First-principles data

FeVP (Pnma, orthorhombic)
functional: DFT-r2SCAN
nearest-neighbour Fe–P distance: 2.19 angstrom
nearest-neighbour V–P distance: 2.45 angstrom

V2SrO5 (Pmmn, orthorhombic)
functional: r2SCAN+U
nearest-neighbour V–O distance: 1.65 angstrom
nearest-neighbour Sr–O distance: 2.48 angstrom

RuSc3C4 (Immm, orthorhombic)
functional: DFT-r2SCAN
C–C nearest-neighbor distance: 1.42 angstrom
nearest-neighbour Ru–C distance: 2.22 angstrom
nearest-neighbour Sc–C distance: 2.35 angstrom

WC-type ZrSe (P-6m2, hexagonal)
functional: DFT-r2SCAN
nearest-neighbour Zr–Se distance: 2.75 angstrom

GeSi2As3 (C2/m)
functional: r2SCAN+rVV10
Si–Si nearest-neighbor distance: 2.34 angstrom
nearest-neighbour Si–As distance: 2.37 angstrom
nearest-neighbour Ge–Si distance: 2.39 angstrom

ReSi (P213)
functional: DFT-r2SCAN
nearest-neighbour Re–Si distance: 2.39 angstrom

Ba2Al (C2/m)
functional: r2SCAN+rVV10
Al–Al nearest-neighbor distance: 2.70 angstrom
nearest-neighbour Ba–Al distance: 3.51 angstrom

MgS2O7 (P-1)
functional: DFT-r2SCAN
nearest-neighbour S–O distance: 1.44 angstrom
nearest-neighbour Mg–O distance: 2.04 angstrom

MnRhBi3 (Cmmm)
functional: r2SCAN+rVV10
nearest-neighbour Mn–Rh distance: 2.67 angstrom
nearest-neighbour Rh–Bi distance: 2.81 angstrom

langasite-type NbAl3Sr3Si2O14
functional: DFT-r2SCAN
nearest-neighbour Si–O distance: 1.60 angstrom
nearest-neighbour Al–O distance: 1.76 angstrom
nearest-neighbour Nb–O distance: 1.98 angstrom
nearest-neighbour Sr–O distance: 2.51 angstrom

ZnZrO3 (R-3c)
functional: DFT-r2SCAN
nearest-neighbour Zn–O distance: 1.91 angstrom
nearest-neighbour Zr–O distance: 2.11 angstrom

Zn3SrBa (Cmcm, orthorhombic)
functional: r2SCAN+rVV10
Zn–Zn nearest-neighbor distance: 2.57 angstrom
nearest-neighbour Sr–Zn distance: 3.33 angstrom
nearest-neighbour Ba–Zn distance: 3.41 angstrom

ScHfN2 (P4/mmm)
functional: DFT-r2SCAN
nearest-neighbour Hf–N distance: 2.25 angstrom
nearest-neighbour Sc–N distance: 2.25 angstrom

AlCrTaO6 (P42nm)
functional: DFT-r2SCAN
nearest-neighbour Al–O distance: 1.90 angstrom
nearest-neighbour Cr–O distance: 1.90 angstrom
nearest-neighbour Ta–O distance: 1.95 angstrom

Ni2LaCa (R3m, rhombohedral)
functional: r2SCAN+rVV10
Ni–Ni nearest-neighbor distance: 2.32 angstrom
nearest-neighbour La–Ni distance: 2.92 angstrom
nearest-neighbour Ca–Ni distance: 3.02 angstrom

C10H10O5Pb (P-1, triclinic)
functional: r2SCAN+rVV10
nearest-neighbour H–O distance: 0.98 angstrom
nearest-neighbour H–C distance: 1.08 angstrom
nearest-neighbour C–O distance: 1.26 angstrom
C–C nearest-neighbor distance: 1.39 angstrom
nearest-neighbour Pb–O distance: 2.53 angstrom